Computed values

With PBE+rVV10L, we obtain for Pt₂ZnCdF₁₂ in P1̄ (under biaxial strain of -1.5% in the (001) plane) (remark: doubtful) an effective mass of electrons of 2.29 m_0. Calculations on NiCuSrF₆ in P3̄1c with r2SCAN yield a highest spin moment of any atom of 1.750 μ_B. Calculations on CoWP in Pnma (+1% uniaxial strain along [010]) with PBEsol yield an atomic volume of 11.9 Å³/atom. Calculations on Cs2RuCl6 in Fm-3m (-0.75% uniaxial strain along [001]) with PBE yield a highest spin moment of any atom of 1.343 μ_B. With PBEsol, we obtain for AlGaN₂ in R3m (+6.75% shear deformation between [112̄0] and [11̄00]) a strain energy of 20.43 meV atom⁻¹ and a shear stress τ of 8.868 GPa. Calculations on wurtzite AlSb in P6₃mc (under biaxial strain of +0.75% in the (0001) plane) with LDA yield a lowest optical-branch frequency at the BZ center (negative for an imaginary mode) of 44.81 cm⁻¹. Calculations on CuAl3 in P4/mmm with PET-OMAD-S (machine-learned potential) yield a bulk modulus B_0 of 91 GPa. Calculations on LiCuBr2 in P-4m2 (+0.75% biaxial strain in the (001) plane) with r2SCAN+D3(BJ) yield a strain energy of 0.165 meV atom⁻¹ and a ⟨σ_∥⟩ (tension positive) of 0.164 GPa.